| crystal | space group | system | functional | remark | result |
|---|---|---|---|---|---|
| Mg₂Si₂As₃P | No. 5 | aluminum substituting for silicon | r2SCAN with HSE06 band edges | - | transition level ε(0/−) measured from the VBM 0.04 eV; transition level ε(0/−) measured down from the CBM 1.79 eV |
| Zn₂SnSiP₄ | No. 82 | aluminum substituting for tin | HSE | - | transition level ε(0/−) measured from the VBM 0.04 eV; transition level ε(0/−) measured down from the CBM 1.91 eV |
| CdIn₄P₄Se | No. 160 | selenium vacancy | DD-RSH-CAM | - | transition level ε(2+/0) measured from the VBM 0.52 eV; transition level ε(2+/0) measured down from the CBM 0.82 eV |
| Sr₃Mg₂Cu₂As₄ | No. 164 | magnesium vacancy | HSE | further charges may be stable | transition level ε(0/−) measured from the VBM 0.02 eV; transition level ε(0/−) measured down from the CBM 0.98 eV; transition level ε(−/2−) measured from the VBM 0.06 eV; transition level ε(−/2−) measured down from the CBM 0.94 eV |